Calculated properties

Cl on the Mo site at the (114)[1-10] symmetric tilt grain boundary in C11b MoSi2, solute replacing Mo at 0.3 Å from the GB plane, coverage of 1 atom per 0.81 nm² / r2SCAN meta-GGA (remark: not checked against measurements) / ΔE_seg from a substitutional site in bulk MoSi2 (negative = attractive): -1.62 eV